DFT results

## MnTeO3 (P63mc)
r2SCAN+U results
signed distance to the hull of all other phases (positive above): 49 meV per atom

## AlCaNaF6 (P-6c2, no. 188)
r²SCAN results
signed distance to the hull of all other phases (positive above): 39 meV per atom

## KLaCo4P4 (P4/mmm)
r²SCAN results
signed distance to the hull of all other phases (positive above): 27 meV per atom
DOS(EF): 0.56 per eV per atom

## NiCuF5 (C2, no. 5)
r2SCAN+U results
signed distance to the hull of all other phases (positive above): 37 meV per atom

## BaPb2I6 (R-3)
vdW-DF-cx results
signed distance to the hull of all other phases (positive above): 38 meV per atom

## NiCs4O5 (P-1, no. 2)
r2SCAN+U results
signed distance to the hull of all other phases (positive above): 16 meV per atom

## Mn4O5 (P2_1/m, no. 11)
r²SCAN results
signed distance to the hull of all other phases (positive above): 38 meV per atom
DOS(EF): 0.03 per eV per atom

## LaBiNi2O6 (R3)
r2SCAN+U results
signed distance to the hull of all other phases (positive above): 29 meV per atom

## VBO4 (I-4)
r²SCAN results
signed distance to the hull of all other phases (positive above): 10 meV per atom

## Cu3Ca4O7 (Immm, no. 71)
PBE results
signed distance to the hull of all other phases (positive above): 12 meV per atom

## Bi3In2Na3 (Cmcm, no. 63)
r2SCAN+rVV10 results
signed distance to the hull of all other phases (positive above): 5 meV per atom

## Bi2OCl2F2 (P-1)
r2SCAN+rVV10 results
signed distance to the hull of all other phases (positive above): 45 meV per atom